amorphous HfO2–crystalline IrRu interface, with 7 O/nm² at the interface by DFT-r2SCAN (remark: a learned potential made the glass) → workfunction of the detached gate metal 6.306 eV, unrelaxed work of separation 1.608 J/m²
amorphous HfSiO4–MnSi interface by DFT-r2SCAN (remark: a learned potential made the glass) → workfunction of the detached gate metal 4.763 eV, unrelaxed work of separation 0.697 J/m²
amorphous Al2O3–Ti3Ni interface by DFT-r2SCAN (remark: a learned potential made the glass) → workfunction of the detached gate metal 3.556 eV, unrelaxed work of separation 3.816 J/m²
amorphous ZrO2–CrTa interface by DFT-r2SCAN (remark: a learned potential made the glass) → workfunction of the detached gate metal 4.078 eV, unrelaxed work of separation 3.514 J/m²
crystalline Pd on amorphous Al2O3 with 4.5 O/nm² between them by DFT-r2SCAN (remark: a learned potential made the glass) → workfunction of the detached gate metal 5.991 eV, unrelaxed work of separation 1.479 J/m²
amorphous Al2O3–crystalline Nb3HfN4 interface, with 2 O/nm² at the interface by DFT-r2SCAN (remark: a learned potential made the glass) → workfunction of the detached gate metal 4.732 eV, unrelaxed work of separation 3.110 J/m²
amorphous HfO2–crystalline MoNb interface, with 2 O/nm² at the interface by DFT-r2SCAN (remark: a learned potential made the glass) → workfunction of the detached gate metal 4.738 eV, unrelaxed work of separation 2.752 J/m²
amorphous HfO2–crystalline Hf3TaN4 interface, with 7 O/nm² at the interface by DFT-r2SCAN (remark: a learned potential made the glass) → workfunction of the detached gate metal 5.312 eV
amorphous HfO2–CdTa interface by DFT-r2SCAN (remark: a learned potential made the glass) → workfunction of the detached gate metal 3.828 eV, unrelaxed work of separation 0.933 J/m²
amorphous HfO2–PdSi interface by DFT-r2SCAN (remark: a learned potential made the glass) → workfunction of the detached gate metal 4.816 eV, unrelaxed work of separation 1.445 J/m²
amorphous HfO2–crystalline Al3V interface, with 4.5 O/nm² at the interface by DFT-r2SCAN (remark: a learned potential made the glass) → workfunction of the detached gate metal 4.327 eV, unrelaxed work of separation 2.378 J/m²
PbTi on amorphous ZrO2 by DFT-r2SCAN (remark: a learned potential made the glass) → workfunction of the detached gate metal 3.667 eV, unrelaxed work of separation 1.378 J/m²
amorphous ZrO2–crystalline W3TiN4 interface, with 2 O/nm² at the interface by DFT-r2SCAN (remark: a learned potential made the glass) → workfunction of the detached gate metal 4.869 eV, unrelaxed work of separation 3.618 J/m²
amorphous ZrO2–Au3Ni interface by DFT-r2SCAN (remark: a learned potential made the glass) → workfunction of the detached gate metal 4.985 eV, unrelaxed work of separation 0.877 J/m²
La3Pt on amorphous Al2O3 by DFT-r2SCAN (remark: a learned potential made the glass) → workfunction of the detached gate metal 2.662 eV
crystalline NbTaN2 on amorphous ZrO2 by DFT-r2SCAN (remark: a learned potential made the glass) → workfunction of the detached gate metal 4.972 eV, unrelaxed work of separation 1.086 J/m²
amorphous ZrO2–largely disordered Al3Ni interface, with 7 O/nm² at the interface by DFT-r2SCAN (remark: a learned potential made the glass) → workfunction of the detached gate metal 4.536 eV
amorphous HfO2–CoPt interface by DFT-r2SCAN (remark: a learned potential made the glass) → workfunction of the detached gate metal 4.797 eV, unrelaxed work of separation 1.651 J/m²
amorphous HfO2–CuZr interface by DFT-r2SCAN (remark: a learned potential made the glass) → workfunction of the detached gate metal 3.363 eV, unrelaxed work of separation 3.662 J/m²
crystalline MoScN2 on amorphous HfO2 by DFT-r2SCAN (remark: a learned potential made the glass) → workfunction of the detached gate metal 2.678 eV, unrelaxed work of separation 1.999 J/m²
Ni3Ru on amorphous ZrO2 by DFT-r2SCAN (remark: a learned potential made the glass) → workfunction of the detached gate metal 4.393 eV, unrelaxed work of separation 2.073 J/m²
CoGa on amorphous HfO2 by DFT-r2SCAN (remark: a learned potential made the glass) → workfunction of the detached gate metal 4.331 eV, unrelaxed work of separation 0.979 J/m²
amorphous Al2O3–Al3Zr interface by DFT-r2SCAN (remark: a learned potential made the glass) → workfunction of the detached gate metal 4.107 eV, unrelaxed work of separation 1.588 J/m²
Hf3Sb on amorphous HfO2 by DFT-r2SCAN (remark: a learned potential made the glass) → workfunction of the detached gate metal 3.478 eV, unrelaxed work of separation 2.643 J/m²